DFT results

Compound & Symmetry & Case & Method & E$_{vac}$ − E$_{F}$ [eV] \\
\hline
hexagonal Mg$_{2}$Ga & P6$_{3}$/mmc & (0001) face, film thickness 7.2 Å & MS2 & 3.82 \\
tetragonal Sr$_{3}$Mg$_{2}$ & P4/mmm & (101) face, film thickness 12.3 Å & BLYP & 2.45 \\